Computed values

A Zn atom (bonded to 4 O at 1.97 to 2.20 Å) in amorphous Ga-Zn oxide (Ga:Zn = 1:1) (defect-free, quenched sample 7) was studied in r2SCAN with semicore states (remark: such values missed their lab check; a learned potential made the glass), where its quadrupole coupling C_Q of ⁶⁷Zn equals 38.0 MHz. A Zn atom (bonded to 4 O; 3.53 Å from the defect) at an O vacancy holding two H (charge 0; as two H on metals; the missing O was bonded to 2 In and 2 Zn; nearest metals Zn at 1.9 Å, In at 2.2 Å, In at 2.5 Å, Zn at 2.7 Å and Zn at 3.6 Å) in amorphous oxide of In and Zn in the atomic ratio 1:5 was studied in LAK on r2SCAN geometries (remark: such values missed their lab check; a learned potential made the glass), where its quadrupole coupling C_Q of ⁶⁷Zn equals 12.5 MHz. Within LAK on r2SCAN geometries, a Zn atom (bonded to 4 O at 1.96 to 2.00 Å) in amorphous InGaZnO_x (In/Ga/Zn molar ratio 5/1/6) (defect-free quenched configuration #6) (remark: such values missed their lab check; a learned potential made the glass) is found to have a quadrupole coupling C_Q of ⁶⁷Zn of 16.2 MHz. Within r²SCAN, a Zn atom (bonded to 4 O; 3.38 Å from the defect) at interstitial H (charge -1; as a hydroxyl; nearest metals Zn at 2.3 Å, Zn at 2.5 Å, Zn at 2.8 Å, Zn at 3.0 Å and Zn at 3.4 Å) in amorphous Ga-Zn oxide (Ga:Zn = 1:5) (remark: such values missed their lab check; a learned potential made the glass; metals trap two of the electrons, and in HSE06 such forms are almost never as stable as charge +1; includes a lasting rearrangement of the glass) is found to have a quadrupole coupling C_Q of ⁶⁷Zn of 45.8 MHz and a field-gradient asymmetry η of 0.61. A Zn atom (bonded to 4 O; 3.46 Å from the defect) at interstitial H (charge -1; as H on metal; nearest metals Zn at 1.7 Å, Zn at 1.7 Å, Zn at 2.1 Å, In at 3.4 Å and Zn at 3.5 Å) in amorphous oxide of In and Zn in the atomic ratio 1:1 was studied in LAK on r2SCAN geometries (remark: such values missed their lab check; a learned potential made the glass; usually not the lowest form at this charge; includes a lasting rearrangement of the glass), where its quadrupole coupling C_Q of ⁶⁷Zn equals 26.9 MHz. A Zn atom (bonded to 4 O; to 3 O without the defect; 3.92 Å from the defect) at interstitial H (charge +1; as a hydroxyl; nearest metals Ga at 2.4 Å, Zn at 2.5 Å, Ga at 2.6 Å, Ga at 3.0 Å and Ga at 3.1 Å) in amorphous oxide of Ga and Zn in the atomic ratio 2:1 was studied in LAK on r2SCAN geometries (remark: such values missed their lab check; a learned potential made the glass), where its quadrupole coupling C_Q of ⁶⁷Zn equals 15.1 MHz. A Zn atom (bonded to 4 O; 3.55 Å from the defect) at an O vacancy holding one H (charge -1; as H on metal; the missing O was bonded to 2 In and 2 Zn; nearest metals In at 1.9 Å, Zn at 2.1 Å, Zn at 2.1 Å, In at 2.2 Å and Zn at 3.5 Å) in amorphous oxide of In and Zn in the atomic ratio 1:2 was studied in r²SCAN (remark: such values missed their lab check; a learned potential made the glass; it may ionize in a larger cell; metals trap two of the electrons, and in HSE06 such forms are almost never as stable as charge +1), where its quadrupole coupling C_Q of ⁶⁷Zn equals 21.0 MHz and its field-gradient asymmetry η equals 0.53. A Zn atom (bonded to 4 O at 1.91 to 2.08 Å) in amorphous oxide of Ga and Zn in the atomic ratio 1:2 (defect-free quenched configuration #6) was studied in LAK on r2SCAN geometries (remark: such values missed their lab check; a learned potential made the glass), where its quadrupole coupling C_Q of ⁶⁷Zn equals 22.9 MHz.